Calculated properties

## InGaZnO4 in the amorphous phase, Zn atom (bonded to 4 O; 3.68 Å from the defect) at interstitial H (charge +1; as a hydroxyl; nearest metals Ga at 2.4 Å, In at 2.5 Å, In at 2.7 Å, In at 2.9 Å and In at 3.0 Å)
r2SCAN results
remark: such values missed their lab check; a learned potential made the glass
C_Q (e²qQ/h) of ⁶⁷Zn: 33.9 MHz
electric field gradient asymmetry parameter: 0.44

## amorphous indium-zinc oxide (1:3 In:Zn), Zn atom (neighbours O at 1.93, 1.95 and 1.97 Å; H at 1.61 Å; nearest metal Zn at 2.60 Å; 1.61 Å from the defect) at interstitial H (charge -1; as H on metal; nearest metals Zn at 1.6 Å, Zn at 1.9 Å, In at 2.7 Å, Zn at 2.9 Å and Zn at 2.9 Å)
LAK on r²SCAN geometries results
remark: such values missed their lab check; a learned potential made the glass; usually not the lowest form at this charge; includes a lasting rearrangement of the glass
C_Q (e²qQ/h) of ⁶⁷Zn: 17.8 MHz
electric field gradient asymmetry parameter: 0.49